| crystal | case | functional | remark | result |
|---|---|---|---|---|
| BC on the Al/Sc-terminated (111) surface of Al3Sc | - | r2SCAN+rVV10//rev-vdW-DF2 | the same calculation in rev-vdW-DF2 missed its lab check | formation energy (gas-phase references: BH3, CH4, H2) 0.73 eV |
| cyclo[C(CH2)CHCHCHCHCH] adsorbed on Mo(110) precovered with 9.1 O per nm² | 1.75 nm² cell | rev-vdW-DF2 | this method missed its lab check on clean surfaces | ΔE_form (ref. CH4(g) and H2(g)) 5.56 eV |
| SiCl2F on the Co/Si-terminated (100) surface of CoSi | - | rev-vdW-DF2 | this method missed its lab check | energy of formation from HF(g), SiH4(g), HCl(g) and H2(g) -4.22 eV |
| substitutional N on the O site in amorphous Ga-Zn-O (Ga:Zn = 1:5) | at an O site originally bonded to Zn at 1.88 Å, Zn at 1.90 Å, Ga at 1.98 Å, Fermi level at the conduction band minimum, against ½N2 and ½O2 | DFT-HSE06 | a learned potential made the glass; not checked against measurements, and a related check on crystals missed; one site in one model; includes a lasting rearrangement of the glass | charged-state formation energy (q = +1) 5.12 eV; charged-state formation energy (q = -1) 3.90 eV |
| Cl on O's site in amorphous In-Ga oxide (In:Ga = 3:1) | at an O site originally bonded to Ga at 1.84 Å, Ga at 1.88 Å, In at 2.18 Å, Fermi level at the conduction band minimum, against ½Cl2 and ½O2 | DFT-r2SCAN | a learned potential made the glass; not checked against measurements; one site in one model | charged-state formation energy (q = +1) 1.99 eV |
| W(110) with adsorbed CCCH2CH(O)CC | - | rev-vdW-DF2 | this method missed its lab check | formation energy (gas-phase references: CH4, H2O, H2) 3.75 eV |
| H_i near the HfO2/SiO2/Si0.75Ge0.25(001) interface (Si0.75Ge0.25 strained to Si) | 0.4 Å into the Si0.75Ge0.25 from interface 4, the lower (001) face of Si0.75Ge0.25 against SiO2, bonded to 2 Si at charge +1, bonded to 1 Si at charge -1, Fermi level at the VBM of Si0.75Ge0.25, against H2 molecules | DFT-HSE06 | one site in one model; not checked against measurements | ΔHf (q = +1) 0.62 eV; ΔHf (q = 0) 1.34 eV |
| an O vacancy near the interface of HfO2/SiO2 on Si(110) | 2.5 Å into the amorphous SiO2 from interface 1, the upper (110) face of Si against SiO2, at a site bonded to 2 Si, Fermi level at the VBM of Si, against O2 molecules | DFT-HSE06 | one site in one model; not checked against measurements | ΔHf (q = 0) 4.30 eV |
| interstitial Cl in amorphous In-Ga-Zn oxide (In:Ga:Zn = 3:1:1) | at a site where it rests at charge -1 as a chloride ion, with Cl bonded to Zn at 2.36 Å, In at 2.60 Å, In at 2.62 Å, Fermi level at the conduction band minimum, against ½Cl2 | DFT-HSE06 | a learned potential made the glass; not checked against measurements; one site in one model; includes a lasting rearrangement of the glass | charged-state formation energy (q = -1) -0.85 eV |
| SiI2CH3 on the Si-terminated (10-12) surface of TaSi2 | - | RPBE//rev-vdW-DF2 | the same calculation in rev-vdW-DF2 missed its lab check | energy of formation from CH4(g), SiH4(g), HI(g) and H2(g) -1.10 eV |
| CH3C(CH)OH adsorbed on Ru(10-11) | - | r2SCAN+rVV10//rev-vdW-DF2 | the same calculation in rev-vdW-DF2 missed its lab check | formation energy (gas-phase references: CH4, H2O, H2) 1.95 eV |
| oxygen interstitial in low-density a-InGaZnO4 with a density of 5.53 g cm⁻³ | at a site where it rests at charge 0 as a peroxide ion, with O bonded to Zn at 2.00 Å, Ga at 2.05 Å, In at 2.38 Å, and O bonded to Zn at 1.97 Å, Zn at 2.11 Å, Fermi level at the conduction band minimum, against ½O2 | HISS | a learned potential made the glass; not checked against measurements, and a related check on crystals missed; one site in one model | charged-state formation energy (q = 0) 0.90 eV |